formula; space group; theory; result
Zn₆AgCu₅; Cmmm; r²SCAN; "shear modulus of elasticity 33.5 GPa; E 92.5 GPa; Poisson's coefficient ν 0.38; density 8.71 g cm⁻³; incompressibility K 128 GPa; elastic anisotropy index Aᵁ 14"
Pt₃Y₄Si; Pmm2; r²SCAN; "CIELAB lightness 75; a* coordinate in CIELAB color space 1; b* 1; CIELAB chroma C* 2"
Pd₆Ba₂As₃; P6̄2m; r²SCAN; "real part of the dielectric function at 633 nm 0.80; dielectric loss factor ε″ at 633 nm wavelength 16"
MnAsO4·H2O; C2/c; r2SCAN+U; ⟨μ_spin(Mn)⟩ including induced moments 4 Bohr magnetons
InZn₂SbO₆; R3; r2SCAN shifted to the HSE06 gap; "n⊥c (λ = 589 nm) 2.03; refractive index at 589 nm for light polarized along c 2.00"
AgLaBaSe₃; Pnma; r2SCAN+rVV10; valence-band separation Ev1 − Ev2 0.12 eV
GaPd₆Nb; P4/mmm; r²SCAN; "imaginary part of the interband dielectric function at 0.5 eV 12; imaginary part of the interband dielectric function at 0.75 eV 32; imaginary part of the interband dielectric function at 1 eV 58; imaginary part of the interband dielectric function at 1.25 eV 51; imaginary part of the interband dielectric function at 1.5 eV 45; imaginary part of the interband dielectric function at 2 eV 35"
MnNb2Te6; C2/m; r2SCAN+rVV10; "n(Te 5p) per atom summed over filled states 4.2; centroid of the occupied Te 5p PDOS (EF = 0) -2.86 eV"